Task: estimate the r2SCAN result for Ti3Te3S in P21/m.
Answer: net magnetic moment 0.14 μB/atom

Task: estimate the r2SCAN result for Y4RhIn in C2/c.
Answer: net magnetic moment 0.03 μB/atom

Q: What does r2SCAN give for EuCd2 in Imma?
A: The net magnetic moment is 0.00 μB/atom.

Q: What does r2SCAN give for Fr2KCdF6 in Fm-3m?
A: The net magnetic moment is 0.10 μB/atom.

Q: What does r2SCAN give for Ce2Ac3UN6 in C2/m?
A: The net magnetic moment is 0.00 μB/atom.

Task: estimate the r2SCAN+rVV10 result for Ce3IrI3 in I4132.
Answer: net magnetic moment 0.21 μB/atom

Q: What does r2SCAN+U give for Cu3B7O13I in F-43c?
A: The net magnetic moment is 0.00 μB/atom.

Task: estimate the r2SCAN+U result for K2TlCeBr6 in P21/c.
Answer: net magnetic moment 0.10 μB/atom

Task: estimate the r2SCAN result for EuReH9 in Cmcm.
Answer: net magnetic moment 0.64 μB/atom

Task: estimate the r2SCAN+rVV10 result for U3Tl2Po6 in C2/m.
Answer: net magnetic moment 0.00 μB/atom

Q: What does r2SCAN give for gadolinium oxyselenide in P-3m1?
A: The net magnetic moment is 0.00 μB/atom.

Q: What does r2SCAN give for CoNi2 in Cmcm?
A: The net magnetic moment is 1.12 μB/atom.